Formula & Space group & Theory & Extinction coefficient k of the film at 365 nm & n (film, λ = 365 nm) \\
\hline
WPtO$_4$ & #65 & r²SCAN+U, with independent particles & 0.83 & 1.62 \\
W$_3$Ta$_2$Si$_{10}$ & #139 & r²SCAN+rVV10, with independent particles & 2.43 & 4.08 \\
VO2 & Pmma & r²SCAN+U with the gap of HSE06, with independent particles & 0.56 & 3.02 \\
DySb3Se4S2 & P21/m & r²SCAN with the gap of HSE06, with independent particles & 2.56 & 3.77 \\
Pd$_3$Ba$_4$Si$_{16}$As$_4$ & #218 & r²SCAN with the gap of HSE06, with independent particles & 2.51 & 3.22 \\
Rh$_6$La$_3$Sb$_5$ & #59 & r²SCAN, with independent particles & 2.02 & 2.32 \\
Ir$_3$ScH & #221 & r²SCAN, with independent particles & 3.73 & 3.69 \\
TaNi2Zn & Fm-3m & r²SCAN, with independent particles & 2.58 & 3.45 \\
ErNbRu2 & Fm-3m & r²SCAN, with independent particles & 3.29 & 3.76 \\
Pb$_2$Er$_3$Dy$_3$B$_2$ & #38 & r²SCAN, with independent particles & 2.17 & 2.32 \\
PtOsZr$_2$Sb$_2$ & #115 & r²SCAN with the gap of HSE06, with independent particles & 2.77 & 4.43 \\
IrSiSe & P21/c & r²SCAN+rVV10 with the gap of HSE06, with independent particles & 1.38 & 4.24 \\
IrTe$_3$ & #58 & r²SCAN+rVV10 with the gap of HSE06, with independent particles & 2.73 & 3.46 \\
nickel(IV) oxide (NiO$_2$) & #12 & r²SCAN with the gap of HSE06, with independent particles & 2.10 & 4.02 \\
titanium(II) oxide (TiO) & #187 & r²SCAN+U, with independent particles & 3.06 & 1.87 \\
Re$_3$W$_4$CN$_2$ & #187 & r²SCAN, with independent particles & 2.53 & 4.00 \\
Re$_4$MoN$_3$ & #194 & r²SCAN, with independent particles & 2.59 & 3.53 \\
delafossite RhCuO$_2$ & #166 & r²SCAN+U with the gap of HSE06, with independent particles & 0.55 & 3.48 \\
SnAu$_2$Sc$_2$Si & #160 & r²SCAN with the gap of HSE06, with independent particles & 2.86 & 3.08 \\
SrCdZnSb2 & P3m1 & r²SCAN with the gap of HSE06, with independent particles & 2.87 & 3.89 \\
Ga$_2$La$_3$Li$_2$Ge$_3$O$_5$ & #166 & r²SCAN, with independent particles & 1.79 & 2.88 \\
AuTa & #129 & r²SCAN, with independent particles & 2.64 & 2.90 \\
rutile-type ruthenium oxide & - & r²SCAN, with independent particles & 1.26 & 2.57 \\
Al$_2$SrAs$_2$ & #194 & r²SCAN with the gap of HSE06, with independent particles & 1.74 & 4.27 \\
Re$_3$Mo$_4$W$_5$C$_{12}$ & #174 & r²SCAN, with independent particles & 2.61 & 3.98 \\
ErNbRuOs & F-43m & r²SCAN, with independent particles & 3.40 & 3.61 \\
LiScNiSi & F-43m & r²SCAN with the gap of HSE06, with independent particles & 2.09 & 3.61 \\
Pt$_3$SrO$_4$ & #223 & r²SCAN, with independent particles & 1.69 & 2.44 \\
PtIr$_4$OsTa$_3$Y$_3$Sb$_6$ & #25 & r²SCAN with the gap of HSE06, with independent particles & 2.58 & 3.97 \\
OsRe$_3$O & #164 & r²SCAN, with independent particles & 3.14 & 4.25 \\
rutile lead(IV) oxide & - & r²SCAN, with independent particles & 0.54 & 2.48 \\
VMn$_2$O$_6$ & #136 & r²SCAN+U with the gap of HSE06, with independent particles & 0.67 & 3.20 \\